{"compound": "Ti3Ge7WTcF32", "space_group": "Cm", "method": "r²SCAN+U+rVV10", "formation energy from the elements [eV/atom]": -2.67}
{"compound": "BaCdHfTe4", "space_group": "Ama2", "method": "r²SCAN+rVV10", "formation energy from the elements [eV/atom]": -1.07}